DFT results

When cubic InNiIrSc [F-43m, cubic] is calculated with LDA (remark: without LO-TO splitting), the highest zone-center phonon frequency is 251 cm-1.

When trigonal Ti6O [P-31m, trigonal] is calculated with HISS, the calculated band gap is 0.00 eV.

We ran r²SCAN on trigonal K3HCl2 [P-3m1, trigonal] (-0.75% uniaxial strain along [11-20]) and found that its static dielectric constant is 5.6.

We ran MACE-MPA-0 (machine-learned potential) on tetragonal Al2Zn2Ba [P4/mmm, tetragonal] and found that its shear modulus (Hill average) is 29.56 GPa, its Young's modulus (Hill average) is 73.57 GPa, its elastic constant C11 is 82.16 GPa, its elastic constant C12 is 24.98 GPa, its elastic constant C13 is 35.55 GPa and its elastic constant C33 is 75.56 GPa.

We ran r2SCAN+SOC on orthorhombic NbTiN2 [Pmm2, orthorhombic] and found that its volume is 10.3 Å³/atom.

We ran WC on Ni5Ge [P-1] and found that its density of states within about 0.4 eV of the Fermi level is 1.423 states/eV per atom and its largest spin moment on one atom is 0.007 μB.

When hexagonal V3Ti2CN4 [P-6m2, hexagonal] is calculated with rev-vdW-DF2, the density of states within about 0.2 eV of the Fermi level is 0.506 states/eV per atom, the spin polarisation near the Fermi level is 14.96 % and the largest spin moment on one atom is 0.375 μB.

We ran r²SCAN on wurtzite zinc oxide (+1.5% shear strain between [0001] and [11-20]) and found that its mean distance to the nearest neighbour is 1.975 Å, its shortest distance from Zn to its first shell of neighbours is 1.975 Å and its longest distance from Zn to its first shell of neighbours is 1.980 Å.

We ran TPSS on Y2GaAlC [P4/mmm] and found that its density of states within about 0.2 eV of the Fermi level is 0.249 states/eV per atom.

We ran r²SCAN on orthorhombic Ga3Sc2N5 [Imm2, orthorhombic] and found that its density is 4.887 g/cm³, its mean distance to the nearest neighbour is 1.980 Å, its lattice constant a is 3.282 Å, its lattice constant b is 16.70 Å, its lattice constant c is 4.575 Å and its mean distance from the Ga site to its 4 nearest neighbours is 1.969 Å.

We ran optB88-vdW on trigonal Cd2Co2Ge [P-3m1, trigonal] and found that its formation energy is 0.06 eV/atom.

When monoclinic GaCsSe2 [C2/c, monoclinic] is calculated with B3PW91, the calculated band gap is 3.90 eV.

Measurements on unstrained PtSn (B8_1, P63/mmc) find a band gap of 0 eV (a metal, no gap). When PtSn [P213] (on the lattice of RhSn) is calculated with BEEF-vdW, the calculated band gap is 0.00 eV.

We ran rVV10 on rhombohedral Ag3Au2 [R-3m, rhombohedral] (remark: doubtful: it includes the strain energy of another functional's geometry) and found that its formation energy is -0.02 eV/atom.

When rhombohedral HgMg3Se4 [R-3m, rhombohedral] is calculated with BEEF-vdW, the volume is 22.3 Å³/atom.

We ran LDA on trigonal In2AuPd [P-3m1, trigonal] (-1.5% biaxial strain in the (0001) plane) (remark: without LO-TO splitting) and found that its highest zone-center phonon frequency is 197 cm-1.